Formula  Case  Theory  Remark  Result
c-elemental silicon  Tc interstitial, charge 0, spin 1/2, about D2d symmetry, nucleus: Si with 4 Si at 2.35 to 2.36 Å, 8.17 Å from the atom with the most spin, mean of 8 alike  HSE06  sensitive to the k-mesh  atomic spin population (Voronoi partitioning) 0.003 electrons; l = 1 component of the spin population in the atom's PAW sphere 0.001 electrons
4H-carborundum  O substitutional on C, 4H polytype, charge +1, spin 1/2, on the hexagonal site of C, about Cs symmetry, nucleus: C with 4 Si at 1.88 to 1.90 Å, 4.59 Å from the atom with the most spin, mean of 2 alike  r²SCAN on HSE06 geometries  -  atomic spin population (Voronoi partitioning) 0.012 electrons